| Crystal | Symmetry | Method | Volume [Å³/atom] |
|---|---|---|---|
| PbPt6Ta | Amm2 | DFT (PBEsol) | 16.2 |